Compound & Space group & Method & Formation energy [eV atom⁻¹] & measured \\
\hline
hafnium selenite & P-3, #147 & GGA-PBE & -1.66 & - \\
calcium fluorosilicate & R-3, #148 & r2SCAN0 & -3.89 & CaSiF6 (tetragonal): formation enthalpy = -2824 kJ/mol, or -3.659 eV/atom (298.15 K) \\
Sr5Fe6O18 & R3m, #160 & r2SCAN meta-GGA & -2.07 & - \\
LaYSc2O6 & Pmc21, #26 & GGA-PBE & -3.51 & - \\
copper magnesium tin sulfide & I-42m, #121 & r2SCAN+rVV10 & -0.73 & - \\
MnPd3N & Pm-3m, #221 & r2SCAN meta-GGA & 0.02 & - \\
Sr2OF2 & Pnma, #62 & r2SCAN+rVV10 & -3.67 & - \\
LiRuP3 & P63/mmc & r2SCAN meta-GGA & -0.39 & - \\
Mn2O3Br & R-3m, #166 & GGA-PBE & -1.35 & - \\
Mg2FeO3 & C2/m, #12 & r2SCAN+U & -2.50 & - \\
Rb2CrF4 & P21/c, #14 & r2SCAN+U+rVV10 & -2.87 & - \\
Rb4SnCl6 & R-3c, #167 & r2SCAN+rVV10 & -2.01 & - \\